Within r2SCAN, SrBi6Te [P4/mmm, no. 123] is found to have a spectral width of the transparent region above the lowest plasmon frequency of 0.00 eV, a spectral width of the hyperbolic region of 0.00 eV, a chroma of 4, a CIE L* of 96, an a* (CIE 1976 L*a*b*) of -2 and a CIE 1976 colour parameter b* of 4. Within strained cells' levels (r2SCAN, without spin-orbit coupling), CaLaReH6 [F-43m, no. 216] (temperature: 300, bands: hse06, carriers: holes, doping: 19) is found to have a valence-band deformation potential of 0.5 eV.